Calculated properties

crystal  symmetry  case  theory  remark  result
cubic ScAl  Pm-3m  Cd dopant on an Al site (Cd_Al), rich limits from the elemental reference phases or the onset of spontaneous vacancy formation, neglecting secondary compound phases  optB86b-vdW on r2SCAN geometries  not checked against measurements  heat of solution of bulk cadmium at the Sc-rich limit -0.61 eV; heat of solution of bulk cadmium at the Al-rich limit 0.34 eV
aqueous [Ti(C2H3O2)2(OH)3]⁻  -  distorted octahedral, singlet, ligand bound by 3 carboxyl O; ligand, in any protonation state: acetate  B3LYP-D4/C-PCM with no outer waters  -  harmonic wavenumber of the highest-frequency mode 3803 cm-1
gaseous RuOI2  -  name: diiodooxoruthenium  binary-encounter-Bethe (BEB) theory on G0W0 levels//ωB97X-D3(BJ)  not checked against measurements; a ground state's spin is unsure  total electron-impact ionization cross section Q_ion(70 eV) 17.4 Å²; total electron-impact ionization cross section Q_ion(100 eV) 16.4 Å²; total electron-impact ionization cross section Q_ion(200 eV) 12.6 Å²; total electron-impact ionization cross section Q_ion(500 eV) 7.28 Å²; total electron-impact ionization cross section Q_ion(1000 eV) 4.38 Å²
clean Al(111)  -  ordered monolayer of the alcohol C8H18O (R-OH → RO* + ½ H2, R = octyl), coverage 3.63 molecules nm⁻², 1 per surface cell  r2SCAN+rVV10 on rev-vdW-DF2 geometries  not checked against measurements; a thicker slab binds a little more weakly  per-molecule reaction energy ΔE_r (from the uncoated surface and gaseous reactant, ΔE_r < 0 favorable) -1.73 eV
PtF6 adsorbed on a PtSi(011) slab (axes b < a < c), Si-terminated and precovered with 5.7 Cl per nm²  -  cell cross-section 1.58 nm^2  rev-vdW-DF2  this method missed its lab check on clean surfaces; the surface itself rearranges; the layer rearranges into a higher form than its reference, and a lower one may exist; an adsorbed state may be short-lived  binding energy to the surface (negative if bound) -4.23 eV
SiO2-covered Si(001) (model #2)  -  O atom (bonded to 2 Si at 1.60 to 1.63 Å with an angle of 137°; 2.6 Å from the defect's centre; 1.5 Å into the amorphous SiO2 from the interface) at interstitial H (charge +1; 0.3 Å into the Si from the interface) in a stack  HSE06 ΔSCF  atoms' shifts narrowly missed their lab check; one small model of the interface  O 1s core-level shift relative to the same atom in the defect-free structure 0.95 eV
dissociation of SiH3N(CH3)2* into N(CH3)2* and SiH3* on the Co/Si-terminated CoSi(100) surface precovered with 13.7 Si atoms per nm²  -  cell cross-section 1.17 nm^2  RPBE//rev-vdW-DF2  -  forward activation barrier from the adsorbed reactant 0.48 eV; transition-state energy referenced to the vapor-phase reactant 0.44 eV
cubic Ge  Fd-3m  Pt on Ge's site at the 90° Shockley partial, Burgers vector 1/6⟨112⟩, line along ⟨110⟩, glide plane (111), core structure: glide set, with the double-period reconstruction, one defect per 16.1 Å of line  r²SCAN  -  d_NN(Pt), bulk, q = 0 2.40 Å; Löwdin partial charge of Pt in the bulk for the 0 charge state 0.40 e; relaxation volume Ω_rel in the bulk for charge state 0 -1.4 Å3
β-Si3N4  P63/m  C on Si's site next to Ge on Si's site, in its lowest form at each charge  HSE06  not checked against measurements  change in charged-state formation energy at E_F = VBM, q = -2, hydrostatic ΔV/V = -1.5% 54 meV; change in charged-state formation energy at E_F = VBM, q = -2, hydrostatic ΔV/V = +1.5% -64 meV; change in defect formation energy at -2% biaxial strain in the (001) plane for charge state -2, with the Fermi level at the VBM -113 meV; change in defect formation energy at +2% biaxial strain in the (001) plane for charge state -2, with the Fermi level at the VBM 7 meV; change in defect formation energy at -1% strain under uniaxial stress along [100] for charge state -2, most favorable orientation, Fermi level at the VBM -44 meV; change in defect formation energy at +1% strain under uniaxial stress along [100] for charge state -2, most favorable orientation, Fermi level at the VBM -16 meV
gas-phase dissociative electron attachment e⁻ + Ge(NH2)(dmamp) → Ge(dmamp)⁻ (rearranged) + NH2  -  dmamp: 1-dimethylamino-2-methyl-2-propoxo  B2GP-PLYP-D3(BJ)//ωB97X-D3(BJ)  not checked against measurements  thermodynamic threshold energy at 0 K 3.42 eV
OH-terminated amorphous InGaZnO4 (6.9 OH nm⁻²)  -  band of the symmetric C-H stretch of CH3 bonded to Ga (2 modes per cell) at the reacting site before the step O-GaMe2* + H2O → O-GaMe(OH)* + CH4 (earlier: GaMe3 binds at O-H and loses Me as CH4), supercell cross-section 1.2 nm²  GGA-PBEsol  not checked against measurements; one small patch, and a learned potential made the glass; noisy force constants  infrared intensity per cell for polarization perpendicular to the surface 2.8 km/mol
interstitial N at the coincidence interface of Pnma NiSi(010) with Ta-terminated WC-type TaN(0001)  -  areal solute density 1/1.42 nm⁻², commensurate 5:19 surface cells, θ = 7.4°, ε(TaN) = 3.5%, -3%  r²SCAN  not checked against measurements; an idealized interface, with no sites tried inside the TaN; the host has moments that may be an artifact; the conductor would break within itself first  free-surface segregation energy (interstitial, bulk NiSi reference, solute on the NiSi fracture face, negative = binding) -2.81 eV
the reaction SiH2I2* → SiHI2* + H* on Si/Ti-terminated Ti5Si3(0001)  -  -  optB88-vdW//rev-vdW-DF2  not checked against measurements; the program warned about an electronic state; an adsorbate has partly split  reaction energy for separately adsorbed reactants and products -1.23 eV
clean Mo(110)  -  band of the up-and-down vibration of H bonded to three Mo (mixed with the in-plane vibration of H bonded to three Mo; one mode per cell) at the reacting site after the step C5H5* → C5H4* + H* (earlier: Cp is adsorbed alone), supercell cross-section 1.1 nm²  GGA-PBEsol  such values missed their lab check in r2SCAN+rVV10; the product may have lower forms  harmonic vibrational frequency 1195 cm-1
dissociation of adsorbed SiH2I2 into SiH2I* and I* on Si-terminated Mo3Si(110) bearing 3.7 N(CH3)2 per nm²  -  cell cross-section 1.35 nm^2  optB88-vdW//rev-vdW-DF2  the same calculation in rev-vdW-DF2 missed its lab check on clean surfaces' barriers; the layer rearranges into a higher form than its reference, and a lower one may exist; the search may have missed a lower arrangement of the layer; any barrier to entering the layer is left out  transition-state energy referenced to the vapor-phase reactant -1.17 eV
HfZrO4  Pc  W on Hf's site next to interstitial O, polar orthorhombic phase, Hf and Zr in alternate (001) planes, charge +1, spin 1/2, about C1 symmetry, nucleus: Zr with 8 O at 2.13 to 2.46 Å, 4.4 Å from the atom with the most spin  DD-PBE0 on HSE06 geometries  hardly checked against measurements for such a metal; this charge is never the stable one; the isotropic part lacks core polarization  axial hyperfine parameter b of ⁹¹Zr (defined by A∥ = a + 2b) -2.61 MHz
monoclinic Ga2O3  -  Ga-site vacancy complexed with a Hf dopant on a Ga site (V_Ga–Hf_Ga), 4-fold O-coordinated Ga site (mean distance 1.84 Å) and 4-fold O-coordinated Ga site (mean distance 1.84 Å), total magnetic moment 2 μB for q = 0 and 1 μB for q = -1  HISS  it has rearranged away from the named sites; one charge is never the lowest (negative U); such values missed their lab check  vertical emission energy for radiative electron capture at charge state 0 1.36 eV; optical ionization energy (vertical) for electron detrapping from charge -1 4.24 eV
bare low-quartz SiO2(0001), reconstructed with surface siloxane bridges, plus 4.9 added HF per nm²  -  recoil ejection of Si(OH)2 from the surface, Si(OH)2 launched outward along the surface normal with 19.47 eV, all its atoms at one velocity, 2 Si-O surface bonds, Si 1.32 Å below the highest atom, 1.44 nm² cell at 0 K, single run, the outgoing fragment being the kicked atoms with any ligands still hanging on, minus any that broke away  r2SCAN molecular dynamics  -  upward displacement of the departing fragment at t = 6.94 fs 0.53 Å; upward displacement of the departing fragment at t = 14.11 fs 1.01 Å; upward displacement of the departing fragment at t = 23.1 fs 1.52 Å; upward displacement of the departing fragment at t = 34.56 fs 2.01 Å; upward displacement of the departing fragment at t = 54.28 fs 2.50 Å; upward displacement of the departing fragment at t = 81.61 fs 3.01 Å
GaF3(01-12) at its sixfold site  -  reaction Ga(Me2amd)3* → Ga vacancy + Ga(Me2amd)3(g) (Me2amd = N,N'-dimethylacetamidinate) at a top Ga atom (originally bonded to 6 F), 2.01 nm² cell  RPBE//r2SCAN+rVV10  not checked against measurements; a state may be metastable  desorption energy of the volatile etch product -0.57 eV
MoO2Br2* dissociation to MoO2Br* and Br* on Mo/Si-terminated t-MoSi2(110)  -  -  RPBE//rev-vdW-DF2  it probably has a faster way to split  forward activation barrier from the adsorbed reactant 0.19 eV; transition-state energy referenced to the vapor-phase reactant -1.95 eV
monoclinic ZrO2  P21/c  C on O's site next to Ga on Zr's site, in its lowest form at each charge  r²SCAN  the supercell may bias an open shell's anisotropy; not checked against measurements  minimum eigenvalue of the elastic dipole tensor P(q = +2), electron chemical potential at the VBM (positive for a defect that expands the host) -3.1 eV; middle of the three eigenvalues of the elastic dipole P, charge state q = +2, Fermi level pinned at the VBM, P > 0 for expansion 3.9 eV; largest principal value of the elastic dipole tensor in charge state +2 with the Fermi level at the VBM (positive for lattice expansion) 8.4 eV
wurtzite GaN co-doped with Li (4.17% of cation sites) and Ta (4.17% of cation sites)  -  σ = 0, monodomain, single SQS configuration, Ga44Li2Ta2N48  GGA-PBEsol  not checked against measurements  elastic stiffness coefficient c11 (Voigt notation) 316 GPa; elastic stiffness coefficient c12 (Voigt notation) 123 GPa; elastic stiffness coefficient c13 (Voigt notation) 93 GPa; elastic stiffness coefficient c33 (Voigt notation) 339 GPa; elastic stiffness coefficient c44 (Voigt notation) 84 GPa
WC  P-6m2  Re migration by the vacancy mechanism, on W's site, paired with a vacancy of W, rich limits set by the pure elements or spontaneous vacancies, ignoring other compounds  PBEsol on r2SCAN geometries  the same calculation in r2SCAN missed its lab check; diffusion in real samples may be far faster  W-rich activation energy for diffusion via equilibrium vacancies 10.84 eV; C-rich activation energy for diffusion via equilibrium vacancies 10.35 eV
amorphous In-Ga-Zn oxide (In:Ga:Zn = 3:1:1)  -  metal with a share of the trapped electrons at interstitial H (charge -1; with two electrons trapped on metals)  HSE06 ΔSCF on r2SCAN geometries  not checked against measurements; a learned potential made the glass; most sites may ionize in a larger cell; some sites aren't minima in HSE06; most sites include a lasting rearrangement of the glass; most sites are probably less stable than at charge +1  In 3d ΔBE spread (1σ over the 38 selected sites that are In) 0.29 eV